Li3FeAl2O6 (lithium iron aluminum oxide) (P43212, #96) | r2SCAN+U | modulus of rigidity 45 GPa | elastic modulus 117 GPa
BiTaSe2 (bismuth tantalum selenide) (P-6m2, #187) | r2SCAN+rVV10 | modulus of rigidity 20 GPa | elastic modulus 56 GPa
intermetallic Ni3Pt2Be4 (I4/mmm, #139) | r²SCAN | modulus of rigidity 98 GPa | elastic modulus 254 GPa
TiRuO4 (titanium ruthenium oxide) (Cmmm, #65) | r²SCAN | modulus of rigidity 110 GPa | elastic modulus 288 GPa
intermetallic Pd5Pb3 (C2/c, #15) | r²SCAN | modulus of rigidity 30 GPa | elastic modulus 82 GPa
Li2RhZn (F-43m) | r²SCAN | modulus of rigidity 33 GPa | elastic modulus 88 GPa
SrLuGa3S7 (P31c) | r2SCAN+rVV10 | modulus of rigidity 26 GPa | elastic modulus 67 GPa
Cs3SnF5 (cesium tin fluoride) (Ibam, #72) | r²SCAN | modulus of rigidity 8 GPa | elastic modulus 19 GPa
AcB6 (actinium boride) (Pm-3m, #221) | r²SCAN | modulus of rigidity 157 GPa | elastic modulus 364 GPa
NaMgZnAlTe4 (I-4, #82) | r²SCAN | modulus of rigidity 13 GPa | elastic modulus 34 GPa
Ti5AlGeSi8 (Amm2, #38) | r²SCAN | modulus of rigidity 111 GPa | elastic modulus 260 GPa
InGa2AlO6 (P21/m) | r²SCAN | modulus of rigidity 76 GPa | elastic modulus 198 GPa
Al8B4C3 (R-3c, #167) | r²SCAN | modulus of rigidity 137 GPa | elastic modulus 319 GPa
Ti2BiAs (titanium bismuth arsenide) (P63/mmc, #194) | r²SCAN | modulus of rigidity 62 GPa | elastic modulus 154 GPa
intermetallic Pd4Pt2Au3Bi (Imm2, #44) | r2SCAN+rVV10 | modulus of rigidity 48 GPa | elastic modulus 131 GPa
Ga3BAs4 (I-42m) | r²SCAN | modulus of rigidity 60 GPa | elastic modulus 145 GPa
intermetallic Er2Pt9Ga3 (C2/c, #15) | r²SCAN | modulus of rigidity 47 GPa | elastic modulus 130 GPa
KPdNb3O9 (potassium palladium niobium oxide) (Pnc2, #30) | r²SCAN | modulus of rigidity 67 GPa | elastic modulus 172 GPa
NaTi2W2N5 (sodium titanium tungsten nitride) (R-3m, #166) | r²SCAN | modulus of rigidity 156 GPa | elastic modulus 385 GPa
inverse perovskite Ba3SiO | r2SCAN+rVV10 | modulus of rigidity 23 GPa | elastic modulus 59 GPa
Cd3Al7B12 (P-6m2) | r²SCAN | modulus of rigidity 58 GPa | elastic modulus 149 GPa
ordered Ba0.25Sr2.75Fe2O6 (Cm, #8) | r2SCAN+U | modulus of rigidity 59 GPa | elastic modulus 152 GPa
NbNi6As (niobium nickel arsenide) (Pm-3m, #221) | r²SCAN | modulus of rigidity 70 GPa | elastic modulus 188 GPa
ScHf9N12 (scandium hafnium nitride) (P2/m, #10) | r²SCAN | modulus of rigidity 145 GPa | elastic modulus 359 GPa
ZnBe4O5 (zinc beryllium oxide) (Cmc21, #36) | r²SCAN | modulus of rigidity 124 GPa | elastic modulus 309 GPa
LaAcCoAlO6 (P4/nmm, #129) | r²SCAN | modulus of rigidity 133 GPa | elastic modulus 330 GPa
MgNiSc2Te4 (magnesium nickel scandium telluride) (Fd-3m, #227) | r2SCAN+rVV10 | modulus of rigidity 12 GPa | elastic modulus 32 GPa
TiCuGe (titanium copper germanide) (I4/mmm, #139) | r²SCAN | modulus of rigidity 73 GPa | elastic modulus 189 GPa
Sc2GeTe (R-3m, #166) | r²SCAN | modulus of rigidity 45 GPa | elastic modulus 113 GPa
intermetallic Mn3Cu (P4/nmm, #129) | r²SCAN | modulus of rigidity 52 GPa | elastic modulus 131 GPa
Ba3Fe2Ta6O21 (barium iron tantalum oxide) (C2/c, #15) | r2SCAN+U | modulus of rigidity 78 GPa | elastic modulus 197 GPa
KAgZrSeS2 (P21/m, #11) | r²SCAN | modulus of rigidity 19 GPa | elastic modulus 48 GPa